Within DFT (LDA), PdAu₄Ag₅ (space group P4/mmm, #123) is found to have a density of states within about 0.4 eV of the Fermi energy of 0.330 states/eV per atom.
Within OFR2, SrCa₂Ag₉ (space group C2/m, #12) is found to have a density of states within about 0.4 eV of the Fermi energy of 0.413 states/eV per atom.
A neutral missing Pd atom (site 3 of 3) in Pd₅Au (space group C2/m, #12) (supercell of 36 atoms) was studied in HISS, where its density of states within about 0.4 eV of the Fermi energy equals 0.992 states/eV per atom.
Ga₄AlAsSb₄ (space group R3m, #160) was studied in DFT-HSE06, where its density of states within about 0.4 eV of the Fermi energy equals 0.032 states/eV per atom.
Pb on the Al site (site 3 of 3) in Au₈Al₃ (space group R3̄c, #167) (1 in every 12 substituted) was studied in r²SCAN+SOC, where its density of states within about 0.4 eV of the Fermi energy equals 0.211 states/eV per atom.
Cd on the Ti site in C15 TiCo₂ (1 in every 8 substituted) was studied in DFT-r2SCAN, where its density of states within about 0.4 eV of the Fermi energy equals 1.333 states/eV per atom.
Within DFT-r2SCAN, neutral interstitial H in Pd₃AgCu₂ (space group P4/mmm, #123) (supercell of 24 atoms) is found to have a density of states within about 0.4 eV of the Fermi energy of 0.751 states/eV per atom.
Within DFT (LDA), Mo on the Hf site in HfTe (space group P4/nmm, #129) (1 in every 16 substituted) is found to have a density of states within about 0.4 eV of the Fermi energy of 0.582 states/eV per atom.
Y₈As₃Te₄Se (space group R3̄m, #166) was studied in r²SCAN-L, where its density of states within about 0.4 eV of the Fermi energy equals 0.404 states/eV per atom.
Within DFT-r2SCAN, Nb on the Ti site in Ti₃Ir₂In₃ (space group P6̄2m, #189) (1 in every 9 substituted) is found to have a density of states within about 0.4 eV of the Fermi energy of 0.472 states/eV per atom.
Neutral interstitial Au in InAu₂Bi (space group Pm, #6) (supercell of 24 atoms) was studied in DFT-HSE06, where its density of states within about 0.4 eV of the Fermi energy equals 0.322 states/eV per atom.
Within DFT-r2SCAN, S on the Te site in Y₈GeTe₃Se₃ (space group R3̄m, #166) (1 in every 6 substituted) is found to have a density of states within about 0.4 eV of the Fermi energy of 0.432 states/eV per atom.
S on the C site (site 6 of 6) in Ge₃Si₅C₆ (space group P1, #1) (1 in every 12 substituted) was studied in DFT-HSE06 (remark: doubtful: the cell isn't fully relaxed), where its density of states within about 0.4 eV of the Fermi energy equals 0.101 states/eV per atom.
Within rMS-RPBEl, a neutral P antisite on the Sb site in Sr₄SbP₂ (space group I4̄2d, #122) (supercell of 28 atoms) is found to have a density of states within about 0.4 eV of the Fermi energy of 0.768 states/eV per atom.
Within r²SCAN+SOC, Br on the Se site in TaMoS₃Se (space group R3m, #160) (1 in every 4 substituted) is found to have a density of states within about 0.4 eV of the Fermi energy of 0.384 states/eV per atom.
A neutral Sb vacancy in Ti4AuSbN2 (space group P-6m2) (32-atom cell) was studied in r²SCAN+SOC, where its density of states within about 0.4 eV of the Fermi energy equals 0.622 states/eV per atom.